First-principles data

r2SCAN+rVV10 run on amorphous-phase SiO2, reaction Si-O + HBr → Si-Br + H-O of one molecule with one Si-O bond, for the bond with the lowest-energy transition state found (remark: barely checked against measurements; a learned potential made the glass; probably about 0.2 eV too low, to judge by coupled cluster on molecules) finished: ΔE‡ relative to the molecule's lowest minimum beside the bond = 0.90 eV
r2SCAN+rVV10 run on Si(110) with H termination away from the reaction site, reaction SiH2Cl2(g) → SiHCl2* + H* (dissociative adsorption) at two bonded surface atoms (bare Si and bare Si), surface supercell of 1.25 nm² (remark: this method missed its lab check on barriers) finished: energy barrier measured from the adsorbed state = 0.27 eV, TS energy vs. separated reactants = -0.13 eV, energy barrier of the reverse step = 2.32 eV, overall barrier height, largest energy difference between any state and a later, higher one = 0.27 eV
HSE06-D3(BJ)//r2SCAN+rVV10 run on β-Si3N4(0001) with 6.0 OH and 6.0 NH per nm², reaction O-H* + MoO2Br2 → O-MoO2Br* + HBr, 1.50 nm² cell (remark: r2SCAN+rVV10 missed its lab check on barriers; the slab has a lower form) finished: reaction barrier from the adsorbed state = 0.98 eV, apparent activation energy relative to the separated reactants = 0.07 eV
rev-vdW-DF2//r2SCAN+rVV10 run on Si0.5Ge0.5(100)-(2×1), with one Cl on each dimer atom, reaction Ge2H6 → GeH2(GeH3)* + H*, 1.22 nm² cell (remark: r2SCAN+rVV10 missed its lab check on barriers; a lower, reacted state exists; one random arrangement of the alloy) finished: reaction barrier from the adsorbed state = 1.51 eV